Calculated properties

Crystal, System, Method, Remark, "Heaped or upright form energy, taken relative to the flat-lying form [eV]"
6-atom palladium nucleus on the clean distorted cubic TaN(100) surface, unreacted with the surface, PBEsol, "the same calculation in r2SCAN+rVV10 missed its lab check; rests on an intact structure that is metastable against reacting with the surface; a soft, vacancy-free slab, unlike the real crystal", 0.40
3-atom Nb cluster on β-Si₃N₄(10-10) with 4.5 NH₂ and 4.5 NH per nm², unreacted with the surface, PBEsol, the same calculation in r2SCAN+rVV10 missed its lab check; may include a change of the surface itself; rests on an intact structure that is metastable against reacting with the surface; the flat form isn't level, 0.59
adsorbed manganese cluster of 6 atoms on clean RuO₂(110), unreacted with the surface, PBEsol, "the same calculation in r2SCAN+rVV10 missed its lab check; a larger cell may hold a lower, longer shape; rests on an intact structure that is metastable against reacting with the surface; the slab's magnetism may be an artefact", 0.63
"5-atom Re cluster on bare CoSi₂(111), ending in a Si-Co-Si trilayer", unreacted with the surface, r²SCAN+rVV10, this method missed its lab check; rests on an intact structure that is metastable against reacting with the surface; the flat form isn't level, 0.57
a 4-atom Fe cluster on monolayer WS2, unreacted with the surface, rev-vdW-DF2, the same calculation in r2SCAN+rVV10 missed its lab check; the flat form isn't level, -0.75
"Mn_3 on TiN(111):O, with O in all sites of the next N layer", unreacted with the surface, PBEsol, the same calculation in r2SCAN+rVV10 missed its lab check; an idealized termination, 0.59
a 6-atom Ti cluster on monolayer MoTe2, unreacted with the surface, rev-vdW-DF2, the same calculation in r2SCAN+rVV10 missed its lab check; the flat form isn't level, -1.51
monolayer MoSe₂ with an adsorbed Ti_6 cluster, unreacted with the surface, r²SCAN+rVV10, this method missed its lab check; rests on an intact structure that is metastable against reacting with the surface, -0.81
adsorbed magnesium cluster of 4 atoms on clean GaAs(110), unreacted with the surface, rev-vdW-DF2, "the same calculation in r2SCAN+rVV10 missed its lab check; a larger cell may hold a lower, longer shape; the heaped form may be barely stable, or a saddle; the flat form isn't level", 1.32
adsorbed niobium cluster of 4 atoms on clean AlN(10-10), unreacted with the surface, r²SCAN+rVV10, this method missed its lab check; the flat form isn't level, 1.16
a 3-atom Re cluster on bare wurtzite ZnO(10-10), unreacted with the surface, PBEsol, "the same calculation in r2SCAN+rVV10 missed its lab check; rests on an intact structure that is metastable against reacting with the surface; the flat form may be barely stable, or a saddle", -0.15
6-atom Al cluster on clean TiSi₂(001) in the C54 structure, unreacted with the surface, r²SCAN+rVV10, "this method missed its lab check; a larger cell may hold a lower, longer shape; the thin slab distorts; the surface is metastable, as it has a lower form", 0.27
a 3-atom Al cluster on bare TiC(100), unreacted with the surface, RPBE, the same calculation in r2SCAN+rVV10 missed its lab check, 0.53
Mo_6 on clean α-MoO₃(010), unreacted with the surface, r²SCAN+rVV10, "this method missed its lab check; an atom lies within the surface; a larger cell may hold a lower, longer shape", -0.59
cluster of 5 Zn atoms on Al(111), unreacted with the surface, r²SCAN+rVV10, "this method missed its lab check; a larger cell may hold a lower, longer shape", 0.40
Nb_6 on clean Si(100)-p(2×2) with buckled dimers, unreacted with the surface, PBEsol, the same calculation in r2SCAN+rVV10 missed its lab check; an atom lies within the surface; rests on an intact structure that is metastable against reacting with the surface; the flat form isn't level, 0.26
adsorbed iron cluster of 4 atoms on clean RuAl(110), unreacted with the surface, PBEsol, the same calculation in r2SCAN+rVV10 missed its lab check, 1.39
adsorbed molybdenum cluster of 5 atoms on clean IrO₂(110), unreacted with the surface, RPBE, the same calculation in r2SCAN+rVV10 missed its lab check; rests on an intact structure that is metastable against reacting with the surface; the thin slab distorts, -0.55